Simulation summary

Within harmonic transition-state theory on r2SCAN+rVV10//rev-vdW-DF2, the reaction Ru(tmm)(CO)2* → Ru(CO)2* + tmm* on Ru(10-15) (tmm: trimethylenemethane) (remark: the same calculation in rev-vdW-DF2 missed its lab check on barriers; the saddle is mainly another motion than the bond's breaking) is found to have a log10 of the forward rate coefficient in s⁻¹ at 200 °C of 9.9, a log10 of the forward rate coefficient in s⁻¹ at 300 °C of 10.4, a log10 of the forward rate coefficient in s⁻¹ at 400 °C of 10.8 and a log10 of the reverse reaction rate per site in s⁻¹ at unit coverages and 300 °C of 9.4.

the surface reaction CCH2CH2CCCH2CHC_ads → CH2CCCH2CHC_ads + CH2C_ads over Ir(211) was studied in harmonic transition-state theory on r2SCAN+rVV10//rev-vdW-DF2 (remark: the same calculation in rev-vdW-DF2 missed its lab check on barriers), where its log10 of the forward rate coefficient in s⁻¹ at 200 °C equals -4.9, its log10 of the forward rate coefficient in s⁻¹ at 300 °C equals -1.5, its log10 of the forward rate coefficient in s⁻¹ at 400 °C equals 0.8 and its log10 of the reverse reaction rate per site in s⁻¹ at unit coverages and 300 °C equals -2.7.

Within harmonic transition-state theory on r2SCAN+rVV10//rev-vdW-DF2, the reaction COOH* → CO2* + H* on Co/Si-terminated CoSi(100) (remark: the same calculation in rev-vdW-DF2 missed its lab check on barriers; the slab's lower magnetic state isn't used) is found to have a log10 of the forward rate coefficient in s⁻¹ at 200 °C of 1.4, a log10 of the forward rate coefficient in s⁻¹ at 300 °C of 3.4, a log10 of the forward rate coefficient in s⁻¹ at 400 °C of 4.9 and a log10 of the reverse reaction rate per site in s⁻¹ at unit coverages and 300 °C of 4.3.

cyclo[C(CHCH)CCHCHCHCH](ads) + O(ads) → cyclo[C(CHCH)CCCHCHCH](ads) + OH(ads) on Mo(321) was studied in harmonic transition-state theory on optB88-vdW//rev-vdW-DF2 (remark: the same calculation in rev-vdW-DF2 missed its lab check on barriers), where its log10 of the site-normalized forward rate constant in s⁻¹ at unit coverages, 200 °C equals 2.5, its log10 of the site-normalized forward rate constant in s⁻¹ at unit coverages, 300 °C equals 4.4, its log10 of the site-normalized forward rate constant in s⁻¹ at unit coverages, 400 °C equals 5.7 and its log10 of the reverse reaction rate per site in s⁻¹ at unit coverages and 300 °C equals 2.4.

Al(acac)I2* → Al(acac)I* + I* on the Al/Co-terminated CoAl(110) surface (acac: acetylacetonate) was studied in harmonic transition-state theory on optB88-vdW//rev-vdW-DF2 (remark: the same calculation in rev-vdW-DF2 missed its lab check on barriers; an adsorbate has partly split; the barrier may be far too high, as the path may not begin at the reactant's lowest pose), where its log10 of the forward rate coefficient in s⁻¹ at 200 °C equals 0.7, its log10 of the forward rate coefficient in s⁻¹ at 300 °C equals 2.4 and its log10 of the forward rate coefficient in s⁻¹ at 400 °C equals 3.7.

the reaction AlH(Cp)* → AlH* + (Cp)* on Al-terminated Al3Ti(110) was studied in harmonic transition-state theory on RPBE//rev-vdW-DF2 (remark: the saddle has no imaginary mode on a rigid slab), where its log10 of the forward rate coefficient in s⁻¹ at 200 °C equals 6.4, its log10 of the forward rate coefficient in s⁻¹ at 300 °C equals 7.5, its log10 of the forward rate coefficient in s⁻¹ at 400 °C equals 8.3 and its log10 of the reverse reaction rate per site in s⁻¹ at unit coverages and 300 °C equals 10.1.

the reaction SiCl2N(CH3)2* → SiClN(CH3)2* + Cl* on Si-terminated NiSi2(111) was studied in harmonic transition-state theory on rev-vdW-DF2 (remark: this method missed its lab check on barriers), where its log10 of the forward rate coefficient in s⁻¹ at 200 °C equals 5.5, its log10 of the forward rate coefficient in s⁻¹ at 300 °C equals 6.5, its log10 of the forward rate coefficient in s⁻¹ at 400 °C equals 7.2 and its log10 of the reverse reaction rate per site in s⁻¹ at unit coverages and 300 °C equals 4.5.

the reaction SiFI2* → SiI2* + F* on Si/Ti-terminated C54-TiSi2(131) (axes a < b < c) was studied in harmonic transition-state theory on optB88-vdW//rev-vdW-DF2 (remark: the same calculation in rev-vdW-DF2 missed its lab check on barriers; the barrier may be far too high, as the path may not begin at the reactant's lowest pose; further bonds break past the saddle), where its log10 of the forward rate coefficient in s⁻¹ at 200 °C equals 7.6, its log10 of the forward rate coefficient in s⁻¹ at 300 °C equals 8.4, its log10 of the forward rate coefficient in s⁻¹ at 400 °C equals 9.1 and its log10 of the reverse reaction rate per site in s⁻¹ at unit coverages and 300 °C equals 7.4.

Within harmonic transition-state theory on rev-vdW-DF2, BF3* → BF2* + F* on Rh(211) (remark: this method missed its lab check on barriers) is found to have a log10 of the forward rate coefficient in s⁻¹ at 200 °C of 4.9, a log10 of the forward rate coefficient in s⁻¹ at 300 °C of 6.0, a log10 of the forward rate coefficient in s⁻¹ at 400 °C of 6.8, a log10 of the reverse reaction rate per site in s⁻¹ at unit coverages and 300 °C of 8.9 and a log10 of the reactive sticking probability at 300 °C of -6.6.

the reaction Ni(CO)* → Ni* + CO* on Ni-terminated δ-Ni2Si(100) (axes b < a < c) was studied in harmonic transition-state theory on optB88-vdW//rev-vdW-DF2 (remark: the same calculation in rev-vdW-DF2 missed its lab check on barriers), where its log10 of the forward rate coefficient in s⁻¹ at 200 °C equals 7.0, its log10 of the forward rate coefficient in s⁻¹ at 300 °C equals 8.0, its log10 of the forward rate coefficient in s⁻¹ at 400 °C equals 8.7 and its log10 of the reverse reaction rate per site in s⁻¹ at unit coverages and 300 °C equals 8.3.